thermal atomic layer deposition of Ti₅Si₃ on Si/Ti-terminated Ti₅Si₃(0001), first dose [Ti(N(CH₃)₂)4], second dose SiH₃Cl, doses: 10 Pa for 2 s then 100 Pa for 10 s, with 5 s purges by a mean-field microkinetic model on r2SCAN+rVV10//rev-vdW-DF2 (worse than guessing on published processes) (remark: this model missed its lab check; the model has no sink for the precursor's carbon, so any that stays limits growth; no growth of Ti5Si3; that may be false, as this functional puts deposition too far uphill) -> net Si GPC at 200 °C 0.0073 atoms/nm², net Ti GPC at 200 °C 0.00 atoms/nm²
thermal ALD of TiSi2 on Si-terminated C49-TiSi2(021) (axes a < c < b) from Ti(N(CH3)2)2Cl2, then SiH3N(CH3)2, doses: 10 Pa for 2 s then 100 Pa for 10 s, with 5 s purges by a mean-field microkinetic model on r2SCAN+rVV10//rev-vdW-DF2 (worse than guessing on published processes) (remark: this model missed its lab check; growth from the precursor alone may be false; the model has no sink for the precursor's carbon, so any that stays limits growth; self-limited growth, with solid SiC favoured; the precursor alone deposits more if its residues can form a compound; not yet steady) -> net Si GPC at 400 °C 0.40 atoms/nm², net Ti GPC at 400 °C 0.20 atoms/nm²